DFT results

With HSE03+SOC, we obtain for ordered Zr2CS0.5Se0.5 in #187 a density of states within about 0.2 eV of the Fermi energy of 0.184 states/eV per atom.
With DFT-LDA, we obtain for CuTa5 in #65 a density of states within about 0.2 eV of the Fermi energy of 1.075 states/eV per atom.
Calculations on PtCaBN in #129 (lattice parameters set to CaNiBN values) with r2SCAN meta-GGA yield a density of states within about 0.2 eV of the Fermi energy of 0.108 states/eV per atom.
With HSE06 hybrid DFT, we obtain for HfIr2B2 in I4/mmm a density of states within about 0.2 eV of the Fermi energy of 0.184 states/eV per atom, a Hill shear modulus of 169.3 GPa, an E_Hill of 426.0 GPa, a single-crystal elastic constant C11 of 474.4 GPa, a single-crystal elastic constant C12 of 242.8 GPa and a single-crystal elastic constant C13 of 179.2 GPa.
Calculations on RuRh2Pt in I4/mmm with AM05 yield a density of states within about 0.2 eV of the Fermi energy of 1.093 states/eV per atom and an average electron speed at the Fermi level of 4.748 10⁵ m/s.
Calculations on half-Heusler SnAuMg with LDA+SOC yield a density of states within about 0.2 eV of the Fermi energy of 0.347 states/eV per atom and an average electron speed at the Fermi level of 9.423 10⁵ m/s.
Calculations on Nb2Hf in #65 with DFT (PBEsol) yield a density of states within about 0.2 eV of the Fermi energy of 1.390 states/eV per atom, a Hill shear modulus of 46.15 GPa, an E_Hill of 125.2 GPa, a VRH Poisson's ratio of 0.357, a vL (polycrystal) of 4.395 km s⁻¹ and a transverse sound velocity vt of the polycrystalline aggregate of 2.074 km s⁻¹.
With rev-vdW-DF2, we obtain for V4GeSn3 in Amm2 a density of states within about 0.2 eV of the Fermi energy of 1.149 states/eV per atom.
Calculations on AlGa2ZnBa in #119 (+1% uniaxial strain parallel to [001]) with DFT-LDA yield a density of states within about 0.2 eV of the Fermi energy of 0.309 states/eV per atom, a strain energy of 0.454 meV atom⁻¹ and a uniaxial stress (+ tensile, − compressive) of 0.710 GPa.
With r2SCAN-L, we obtain for In2CuAgAu2 in #5 a density of states within about 0.2 eV of the Fermi energy of 0.253 states/eV per atom.
With DFT-LDA, we obtain for LuHfB4 in #47 a density of states within about 0.2 eV of the Fermi energy of 0.189 states/eV per atom.
With r2SCAN meta-GGA, we obtain for AgTaTiC in #160 a density of states within about 0.2 eV of the Fermi energy of 0.371 states/eV per atom, an average electron speed at the Fermi level of 2.435 10⁵ m/s, a direction-averaged Drude plasma frequency of 1.989 eV, a basal-plane Drude plasma energy ħω_p of 2.143 eV, a c-axis unscreened plasma energy of 1.637 eV and a direction-averaged ρλ of 41.52 10⁻¹⁶ Ω m².
With r2SCAN meta-GGA, we obtain for CdCu2Sr2O2Se2 in #139 (lattice parameters set to Sr2Cu2ZnO2Se2 values) a density of states within about 0.2 eV of the Fermi energy of 0.016 states/eV per atom.
Calculations on CuTaTi in #129 (external pressure of 9 GPa) with r2SCAN+SOC yield a density of states within about 0.2 eV of the Fermi energy of 0.873 states/eV per atom.
With r2SCAN meta-GGA, we obtain for Cd2SnSiAs4 in I-42m a density of states within about 0.2 eV of the Fermi energy of 0.048 states/eV per atom.
Calculations on Ba3LaO4 in C2/m (-4.5% biaxial strain in the (001) plane) with WC yield a density of states within about 0.2 eV of the Fermi energy of 0.207 states/eV per atom, a strain energy of 47.09 meV atom⁻¹ and an average in-plane normal stress (+ tensile, − compressive) of -9.087 GPa.